First-principles data

When Sn5InNi3 (space group P6/mmm, no. 191) is calculated with DFT-r2SCAN, the cell length a is 5.170 Å and the cell length c is 8.111 Å.

We ran DFT-r2SCAN on Cd replacing Mg in Pd3La2MgAs4 (space group P-4m2, no. 115) (1 out of 4) and found that its cell length a is 4.436 Å, its cell length c is 10.38 Å, its avg. dopant–NN distance (4 neighbors) is 2.722 Å and its change in average atomic volume is 0.389 %.